Computed values

At the r2SCAN+rVV10 level, one H2 molecule on free-standing single-layer graphene with one N-substituted nanopore (six C atoms of one ring removed, 6 edge C → N) (remark: r2SCAN+rVV10 missed its lab check on the few such cases measured; one such state, which may not be the lowest) shows an energy relative to the free gas (dissociated and chemisorbed) of -1.81 eV.